Simulation summary

AsO6SbSr (space group No. 149) was studied in DFT-r2SCAN, where its 11 component of the elastic stiffness tensor in Voigt notation equals 264 GPa, its 12 component of the elastic stiffness tensor in Voigt notation equals 116 GPa, its 13 component of the elastic stiffness tensor in Voigt notation equals 55.5 GPa, its 33 component of the elastic stiffness tensor in Voigt notation equals 127 GPa, its 44 component of the elastic stiffness tensor in Voigt notation equals 44.4 GPa and its 15 component of the elastic stiffness tensor in Voigt notation equals 19.1 GPa.
Eu2GeSe4 (space group No. 4) was studied in PBEsol+U, where its 11 component of the elastic stiffness tensor in Voigt notation equals 59.2 GPa, its 12 component of the elastic stiffness tensor in Voigt notation equals 19.6 GPa, its 13 component of the elastic stiffness tensor in Voigt notation equals 23.1 GPa, its 22 component of the elastic stiffness tensor in Voigt notation equals 51.8 GPa, its 23 component of the elastic stiffness tensor in Voigt notation equals 17.7 GPa and its 33 component of the elastic stiffness tensor in Voigt notation equals 62.9 GPa.
Within PBEsol+U, copper vanadium oxide (CuV3O8) (space group No. 8) is found to have a 44 component of the elastic stiffness tensor in Voigt notation of 26.9 GPa, a 55 component of the elastic stiffness tensor in Voigt notation of 20.2 GPa, a 66 component of the elastic stiffness tensor in Voigt notation of 23.9 GPa, a 15 component of the elastic stiffness tensor in Voigt notation of 10.6 GPa, a 25 component of the elastic stiffness tensor in Voigt notation of -1.3 GPa and a 35 component of the elastic stiffness tensor in Voigt notation of 4.3 GPa.
Pr(HCO2)3 (praseodymium formate) (space group No. 160) was studied in DFT-r2SCAN, where its 11 component of the elastic stiffness tensor in Voigt notation equals 130 GPa, its 12 component of the elastic stiffness tensor in Voigt notation equals 67.5 GPa, its 13 component of the elastic stiffness tensor in Voigt notation equals 52.4 GPa, its 33 component of the elastic stiffness tensor in Voigt notation equals 125 GPa, its 44 component of the elastic stiffness tensor in Voigt notation equals 31.4 GPa and its 14 component of the elastic stiffness tensor in Voigt notation equals -9.7 GPa.
Within r²SCAN+rVV10 and r²SCAN, defect chalcopyrite HgIn2Te4 (space group No. 82) is found to have a 16 component of the elastic stiffness tensor in Voigt notation of 0.1 GPa.
BiAl(BO3)2 (space group C2) was studied in DFT-r2SCAN, where its 46 component of the elastic stiffness tensor in Voigt notation equals -3.6 GPa.
Within DFT-r2SCAN, KSr(CO3)F (potassium strontium carbonate fluoride) (space group No. 187) is found to have a 11 component of the elastic stiffness tensor in Voigt notation of 91.3 GPa, a 12 component of the elastic stiffness tensor in Voigt notation of 41.5 GPa, a 13 component of the elastic stiffness tensor in Voigt notation of 19.1 GPa, a 33 component of the elastic stiffness tensor in Voigt notation of 109 GPa and a 44 component of the elastic stiffness tensor in Voigt notation of 16.1 GPa.
Within r²SCAN+rVV10 and r²SCAN, MgZnTe2 (space group Cm) is found to have a 46 component of the elastic stiffness tensor in Voigt notation of -1.0 GPa.
Within DFT-r2SCAN, calcium gallium oxide (Ca3Ga4O9) (space group No. 35) is found to have a 11 component of the elastic stiffness tensor in Voigt notation of 191 GPa, a 12 component of the elastic stiffness tensor in Voigt notation of 77.3 GPa, a 13 component of the elastic stiffness tensor in Voigt notation of 61.7 GPa, a 22 component of the elastic stiffness tensor in Voigt notation of 163 GPa, a 23 component of the elastic stiffness tensor in Voigt notation of 60.3 GPa and a 33 component of the elastic stiffness tensor in Voigt notation of 184 GPa.
Within r²SCAN and PBEsol+U, TlV5S8 (space group Cm) is found to have a 44 component of the elastic stiffness tensor in Voigt notation of 44.6 GPa, a 55 component of the elastic stiffness tensor in Voigt notation of 35.0 GPa, a 66 component of the elastic stiffness tensor in Voigt notation of 43.4 GPa, a 15 component of the elastic stiffness tensor in Voigt notation of 1.2 GPa, a 25 component of the elastic stiffness tensor in Voigt notation of 7.1 GPa and a 35 component of the elastic stiffness tensor in Voigt notation of 13.0 GPa.
Within r²SCAN+U and HSE06, Mg3Co2O7 (space group Cmc21) is found to have a 11 component of the elastic stiffness tensor in Voigt notation of 317 GPa, a 12 component of the elastic stiffness tensor in Voigt notation of 105 GPa, a 13 component of the elastic stiffness tensor in Voigt notation of 119 GPa, a 22 component of the elastic stiffness tensor in Voigt notation of 301 GPa, a 23 component of the elastic stiffness tensor in Voigt notation of 120 GPa and a 33 component of the elastic stiffness tensor in Voigt notation of 348 GPa.
Within r²SCAN and HSE06, gadolinium lutetium oxide (Gd5Lu3O12) (space group No. 24) is found to have a 44 component of the elastic stiffness tensor in Voigt notation of 70.2 GPa, a 55 component of the elastic stiffness tensor in Voigt notation of 70.6 GPa and a 66 component of the elastic stiffness tensor in Voigt notation of 71.5 GPa.
bismuth manganese palladium oxide (Bi2MnPdO6) (space group No. 146) was studied in r²SCAN+U and HSE06, where its 15 component of the elastic stiffness tensor in Voigt notation equals 5.1 GPa.
Ag3GeF7 (space group Cm) was studied in DFT-r2SCAN, where its 46 component of the elastic stiffness tensor in Voigt notation equals -4.2 GPa.
Within r²SCAN+rVV10 and r²SCAN, Au2BaGeS2Se2 (space group No. 5) is found to have a 44 component of the elastic stiffness tensor in Voigt notation of 15.0 GPa, a 55 component of the elastic stiffness tensor in Voigt notation of 8.1 GPa, a 66 component of the elastic stiffness tensor in Voigt notation of 14.2 GPa, a 15 component of the elastic stiffness tensor in Voigt notation of 2.0 GPa, a 25 component of the elastic stiffness tensor in Voigt notation of -6.6 GPa and a 35 component of the elastic stiffness tensor in Voigt notation of 2.9 GPa.
Within r²SCAN+rVV10 and r²SCAN, KP2SbSe6 (space group No. 4) is found to have a 44 component of the elastic stiffness tensor in Voigt notation of 16.6 GPa, a 55 component of the elastic stiffness tensor in Voigt notation of 12.9 GPa, a 66 component of the elastic stiffness tensor in Voigt notation of 10.4 GPa, a 15 component of the elastic stiffness tensor in Voigt notation of 2.0 GPa, a 25 component of the elastic stiffness tensor in Voigt notation of -0.5 GPa and a 35 component of the elastic stiffness tensor in Voigt notation of 2.7 GPa.